Computed values

formula & case & functional & remark & result \\
\hline
second transition state of H$_3$PO$_4$-aided water attack on the SiGe model cluster SiH$_2$(GeH$_3$)-OH in aqueous solution (Si–O cleavage pathway) & 3 further explicit waters, etchant at 1 mol/L, associative path; at this point: Si-O breaks and H transfer & ωB97M-V/SMD//B3LYP-D4 & - & Si-O Wiberg bond order (bond to the leaving group) 0.18; IAO charge on the central Si atom 0.83 e; IAO charge on the leaving O -0.75 e \\
first transition state in the aqueous cleavage of the Si-O bond of SiF3-OTi(OH)3 (a cluster model of a silicate of Ti) by OH⁻ & 3 further explicit waters, etchant at 1 mol/L, associative path; at this point: Si-O forms and H transfer & ωB97M-V/SMD//B3LYP-D4 & - & Si-O Wiberg bond order (bond to the leaving group) 0.77; IAO charge on the central Si atom 2.01 e; IAO charge on the leaving O -0.95 e; Wiberg bond order of the Si–O bond being formed 0.42 \\
aqueous-phase TS2 for H$_3$O⁺ acid hydrolysis of the Si-O bond in the SiO$_2$ model cluster Si(OH)$_3$-OSi(OSiH$_3$)$_3$ & 3 further explicit waters, etchant at 1 mol/L, associative path; at this point: Si-O breaks and H transfer & ωB97M-V/SMD//B3LYP-D4 & - & Si-O Wiberg bond order (bond to the leaving group) 0.27; IAO charge on the central Si atom 1.90 e; IAO charge on the leaving O -0.85 e \\
the fourth intermediate in the aqueous cleavage of the Si-O bond of SiF3-OSiH3 (a cluster model of SiO2) by OH⁻ & 6 further explicit waters, etchant at 1 mol/L, associative path; at this point: adduct & ωB97M-V/SMD//B3LYP-D4 & - & Si-O Wiberg bond order (bond to the leaving group) 0.34; IAO charge on the central Si atom 1.93 e; IAO charge on the leaving O -0.85 e \\
the intermediate in the aqueous cleavage of the Si-O bond of Si(CH2Cl)(CH3)2-OSiH3 (a cluster model of a silylated oxide or low-k film) by HF & 3 further explicit waters, etchant at 1 mol/L, associative path; at this point: adduct & ωB97M-V/SMD//B3LYP-D4 & - & Si-O Wiberg bond order (bond to the leaving group) 0.51; IAO charge on the central Si atom 1.54 e; IAO charge on the leaving O -1.01 e; Si-F WBO (newly formed bond) 0.30 \\
first transition state in the aqueous cleavage of the Si-O bond of Si((CH2)3NH2)(OH)2-OSiH3 (a cluster model of a low-k film or a silane's monolayer) by acid hydrolysis with H3O⁺ & 3 further explicit waters, etchant at 1 mol/L, associative path; at this point: Si-O forms & ωB97M-V/SMD//B3LYP-D4 & a structure keeps a stray imaginary mode & Si-O Wiberg bond order (bond to the leaving group) 0.58; IAO charge on the central Si atom 1.77 e; IAO charge on the leaving O -1.02 e; Wiberg bond order of the Si–O bond being formed 0.25 \\
fourth transition state in the aqueous cleavage of the Si-O bond of Si(NH2)2(OH)-OSiH3 (a cluster model of silicon oxynitride) by two HF & 3 further explicit waters, etchant at 1 mol/L, its parts already together, associative path; at this point: H transfer & ωB97M-V/SMD//B3LYP-D4 & - & Si-O Wiberg bond order (bond to the leaving group) 0.45; IAO charge on the central Si atom 1.83 e; IAO charge on the leaving O -0.90 e \\
the second transition state in the aqueous cleavage of the Si-O bond of Si(OSiH3)(OH)2-OSiH3 (a cluster model of SiO2) by water & 4 further explicit waters, in pure water, associative path; at this point: 2 H transfers & ωB97M-V/SMD//B3LYP-D4 & - & Si-O Wiberg bond order (bond to the leaving group) 0.55; IAO charge on the central Si atom 1.86 e; IAO charge on the leaving O -1.03 e \\
second intermediate in the aqueous cleavage of the Si-O bond of SiF3-OAl(OH)3⁻ (a cluster model of a silicate of Al) by H3PO4 & 3 further explicit waters, etchant at 1 mol/L, associative path; at this point: adduct & ωB97M-V/SMD//B3LYP-D4 & - & Si-O Wiberg bond order (bond to the leaving group) 0.59; IAO charge on the central Si atom 2.02 e; IAO charge on the leaving O -0.88 e \\
third transition state in the aqueous cleavage of the Si-O bond of Si(OH)2-O in the ring Si(OH)2O(SiH2O)4 (a cluster model of SiO2) by HF with HCl & 3 further explicit waters, etchant at 1 mol/L, its parts already together, associative path; at this point: Si-O breaks & ωB97M-V/SMD//B3LYP-D4 & - & Si-O Wiberg bond order (bond to the leaving group) 0.20; IAO charge on the central Si atom 1.97 e; IAO charge on the leaving O -0.88 e \\
third transition state in the aqueous cleavage of the Si-O bond of SiF3-OHf(OH)3 (a cluster model of a silicate of Hf) by HF2⁻ & 3 further explicit waters, etchant at 1 mol/L, associative path; at this point: 2 H transfers & ωB97M-V/SMD//B3LYP-D4 & - & Si-O Wiberg bond order (bond to the leaving group) 0.58; IAO charge on the central Si atom 1.97 e; IAO charge on the leaving O -0.94 e \\
first intermediate in the aqueous cleavage of the Si-O bond of Si(NH2)3-OSiH3 (a cluster model of silicon oxynitride) by H3PO4 with H3O⁺ & 3 further explicit waters, etchant at 1 mol/L, its parts already together, associative path; at this point: adduct & ωB97M-V/SMD//B3LYP-D4 & - & Si-O Wiberg bond order (bond to the leaving group) 0.71; IAO charge on the central Si atom 1.81 e; IAO charge on the leaving O -1.01 e \\